Calculated properties

formula, symmetry, case, theory, result
As2P5I3, Cm, at 4 GPa, PBE+D3(BJ), unit-cell edge length a 13.52 Å; b-axis length 3.421 Å; lattice constant c 10.30 Å; theoretical density 5.186 g/cm³; mean nearest-neighbour distance 2.475 Å; min. P–1NN distance 2.197 Å
Cr3B4, #71, biaxially strained by +1.5% in the (100) plane, PET-MAD-S 1.6 (machine-learned potential), strain energy Es 6.720 meV/atom; mean in-plane stress σ∥ (positive = tensile) 9.192 GPa